Computed values

TiO2(B) [C2/m] (temperature: 300, bands: hse06, carriers: holes, doping: 19) was studied in perturbation theory (r²SCAN), where its ε_inf specified in the AMSET settings equals 5.5.
cubic CsGaGe28P4 [F-43m] (temperature: 300, bands: hse06, carriers: electrons, doping: 19) was studied in perturbation theory (r²SCAN), where its ε_inf specified in the AMSET settings equals 12.2.
Within perturbation theory (r²SCAN), rhombohedral ordered PbSe0.5S0.5 [R-3m] (temperature: 900, bands: hse06, carriers: electrons, doping: 19) is found to have an ε_inf specified in the AMSET settings of 15.9.
Within perturbation theory (r²SCAN), rhombohedral Sc3InTe6 [R3] (temperature: 900, bands: hse06, carriers: holes, doping: 19) is found to have an ε_inf specified in the AMSET settings of 13.3.